When monoclinic C14H12CdN6O2S2 (#14) is calculated with r2SCAN+SOC, the valence spin splitting is 0.00 meV, the valence spin splitting coefficient α is 0.00 eV Å, the conduction spin splitting is 0.00 meV and the conduction spin splitting coefficient α is 0.00 eV Å.

When triclinic C17H13FO4S (#2) is calculated with r2SCAN+SOC, the valence spin splitting is 0.00 meV, the valence spin splitting coefficient α is 0.00 eV Å, the conduction spin splitting is 0.00 meV and the conduction spin splitting coefficient α is 0.00 eV Å.

When monoclinic KLiGeCl4 (#11) is calculated with r2SCAN+SOC, the valence spin splitting is 0.00 meV, the valence spin splitting coefficient α is 0.00 eV Å, the conduction spin splitting is 0.00 meV and the conduction spin splitting coefficient α is 0.00 eV Å.

When monoclinic Li4HfS4 (#12) is calculated with r2SCAN+SOC, the valence spin splitting is 0.00 meV, the valence spin splitting coefficient α is 0.00 eV Å, the conduction spin splitting is 0.00 meV and the conduction spin splitting coefficient α is 0.00 eV Å.

We ran r2SCAN+SOC on trigonal BaGaSiH (#156) and found that its valence spin splitting is 9 meV, its conduction spin splitting is 5 meV and its conduction spin splitting coefficient α is 0.31 eV Å.

When Ta9NbO25 (I-4) is calculated with r2SCAN+SOC, the valence spin splitting is 3 meV, the conduction spin splitting is 21 meV and the conduction spin splitting coefficient α is 0.20 eV Å.

We ran r2SCAN+SOC on monoclinic FrZnBr3 (#12) and found that its valence spin splitting is 0.00 meV, its valence spin splitting coefficient α is 0.00 eV Å, its conduction spin splitting is 0.00 meV and its conduction spin splitting coefficient α is 0.00 eV Å.

We ran r2SCAN+SOC on trigonal HfSnCl6 (#163) and found that its valence spin splitting is 0.00 meV, its valence spin splitting coefficient α is 0.00 eV Å, its conduction spin splitting is 0.00 meV and its conduction spin splitting coefficient α is 0.00 eV Å.